Computed values

With r2SCAN+rVV10, we obtain for Zr-site-substituted SrZrO3 in the perovskite structure (6 Sn per 8 f.u.) (one quasi-random cell, stress-free, space group P21/m) (remark: not checked against measurements) a calculated band gap of 3.33 eV.

With ωB97X-D3(BJ), we obtain for the gas-phase silylation Sc(Me-amd)3 + SiH4 → Sc(Me-amd)2(SiH3) + HMe-amd (HMe-amd: N,N'-dimethylacetamidine, Me-amd: N,N'-dimethylacetamidinate) a reaction entropy at 298 K and 1 bar of 79.0 J/(mol K) and a zero-point contribution to the reaction enthalpy of 8.7 kJ/mol.

With r2SCAN+rVV10, we obtain for one Ta atom on a free-standing 1H-MoTe2 sheet with an O impurity on one Te site of the upper surface (where it lands from above) a Bader charge of Ta of 1.34 e, a Hirshfeld moment of Ta of 0.13 μB, a net spin moment of 1 μB, a shortest Ta-O distance of 2.18 Å, a shortest Ta-Mo distance of 2.61 Å and a shortest Ta-Te distance of 2.71 Å.

Calculations on the aqueous cleavage of the Si-N bond of Si(NH2)F2-NHSiH3 (a cluster model of silicon nitride) by H2PO4⁻ (3 further explicit waters, etchant at 1 mol/L, associative path) with PBE0-D3(BJ)/SMD//B3LYP-D4 (remark: this method missed its lab check) yield a Gibbs energy of the reactant complex relative to the separated reactants (25 °C) of 14.2 kJ/mol, a Gibbs energy of the first transition state relative to the separated reactants (Si-O forms and H transfer, 25 °C) of 35.3 kJ/mol, a Gibbs energy of the first intermediate relative to the separated reactants (adduct, 25 °C) of -33.0 kJ/mol, a Gibbs energy of the second transition state relative to the separated reactants (Si-O forms, 25 °C) of 2.1 kJ/mol, a Gibbs energy of the second intermediate relative to the separated reactants (adduct, 25 °C) of -14.0 kJ/mol and a Gibbs energy of the third transition state relative to the separated reactants (H transfer, 25 °C) of -13.1 kJ/mol.

Calculations on a Ge dangling bond back-bonded to three Ge atoms near the GeO2/Ge(001) interface (0.9 Å into the Ge from interface 1, total charge 0, reaction: Ge-F + H2O → Ge-OH + HF) with HISS (remark: one path at one site in one model; an end point may not be fully relaxed; not checked against measurements) yield an energy of the initial state relative to the neutral passivated site alone and H2O in the gas of -0.13 eV and an energy of the final state relative to the neutral passivated site alone and H2O in the gas of -0.01 eV.

Calculations on a Zn atom (bonded to 4 O; to 5 O without the defect; 2.09 Å from the defect) at an O vacancy (charge 0; the missing O was bonded to 3 In and 1 Zn; nearest metals In at 2.1 Å, Zn at 2.1 Å, In at 2.1 Å, In at 2.4 Å and In at 3.8 Å) in In-Zn-O in the amorphous phase (In:Zn at. ratio 5:1) with DFT-r2SCAN (remark: not checked against measurements; a learned potential made the glass; it may ionize in a larger cell; with the core hole its sign may differ) yield an initial-state Zn 1s binding-energy shift (relative to its element's mean in the defect-free film) of 0.72 eV and an initial-state Zn 1s binding-energy shift (relative to the same atom without the defect) of 0.42 eV.

With DFT-HSE06, we obtain for interstitial Cu (Cu_i) in zinc-blende ZnS (F-43m) (remark: a lower state may be missing; this method missed its lab check) a highest stable charge of 1 e and a lowest stable charge of 0.00 e.

With r2SCAN on HSE06 geometries, we obtain for a Mg atom occupying a Ge lattice site (Mg_Ge) in quartz-type germanium dioxide (charge -1, spin 1/2, about C2 symmetry, nucleus: Ge with 4 O at 1.74 to 1.75 Å, 3.74 Å from the atom with the most spin, mean of 2 alike) a quadrupole coupling eQVzz/h of ⁷³Ge of 9.18 MHz and a net spin on the atom (in its Voronoi cell) of 0.000 electrons.